Computed values

- ordered Ge0.625Si0.375 (space group Pmm2, orthorhombic), As(Ge) (next to 4 Ge), 1 of 20 replaced: PET-OMat-S (machine-learned potential) substitution energy 0.22 eV
- tetragonal ZrO2, F(O), 1 of 16 replaced: DFT (LDA) (remark: doubtful: it includes the strain energy of another functional's geometry) substitution energy 1.64 eV
- GeSb2Te4 (space group R3m, rhombohedral), P(Te) (next to 3 Sb), 1 of 16 replaced: DFT-PBE substitution energy 0.66 eV
- B2 RhAl (space group Pm-3m), Ga substituting for Rh, 1 in 16: DFT-PBE substitution energy 3.00 eV
- SrHg (space group Pm-3m), In substituting for Hg, 1 in 16: DFT-PBEsol (remark: doubtful: it includes the strain energy of another functional's geometry) substitution energy 0.23 eV
- K2NaGaAs2 (space group C2/c), Pb substituting for Ga, 1 in 4: DFT (r2SCAN) substitution energy 1.29 eV
- WSSe (space group P3m1), As substituting for S (site 1 of 4), 1 in 16: WC (remark: doubtful: it includes the strain energy of another functional's geometry) substitution energy 1.87 eV
- Si2N2O (space group Cmc21, orthorhombic), As(O), 1 of 6 replaced: DFT (LDA) (remark: doubtful: it includes the strain energy of another functional's geometry) substitution energy 7.09 eV
- CdI2-type PtSe2, I(Se), 1 of 18 replaced: PBE+D3(BJ) substitution energy 0.63 eV
- MoCaBa2O6 (space group I4/m, tetragonal), La(Ba), 1 of 6 replaced: DFT-PBE substitution energy -0.60 eV
- CuAl2-type RhZr2, Fe(Rh), 1 of 8 replaced: DFT (r2SCAN) substitution energy 1.90 eV
- Ti2ZrN3 (space group P-3m1, trigonal), Sn(Zr), 1 of 4 replaced: DFT-PBE substitution energy 6.33 eV
- VWS2Se2 (space group P-6m2, hexagonal), Sb(Se), 1 of 8 replaced: PBE+D3(BJ) substitution energy 1.50 eV
- ordered Ga0.875Al0.125As (space group Pm, monoclinic), Ge(As) (site 1 of 6), 1 of 16 replaced: MACE-MPA-0 (machine-learned potential) substitution energy 0.97 eV
- Mg2AlN2I (space group I-4m2), Ga substituting for Mg (4-fold site), 1 in 10: DFT (r2SCAN) substitution energy 2.70 eV
- 2H-SiC (space group P63mc, hexagonal), P(Si), 1 of 18 replaced: SevenNet-0 (machine-learned potential) substitution energy 1.03 eV